Computed values

Within r²SCAN, hexagonal Mo3SiC2 in P-6m2 (non-spin-polarized) is found to have an enthalpy of formation of -0.1 eV per atom.
tetragonal Mo3Cr in P4/nmm (u: 5.7, j: 0.76, double counting: fixed, bands: r2scan, kelvin: 600) was studied in r2SCAN+DMFT at 600 K with U = 5.7 eV, J = 0.76 eV and a fixed double counting, where its magnetic-ion share of the DMFT DOS at the gap edge where that share is smaller (0 if gapless or if a wide band sets the gap) equals 0.00 %.